V_O in low-density a-InGaZnO4 (5.24 g/cm³), mean over O sites coordinated by 1 Ga and 2 Zn by r²SCAN (remark: a learned potential made the glass; not checked against measurements) => ΔE_site relative to the average oxygen site (charge +2) -0.11 eV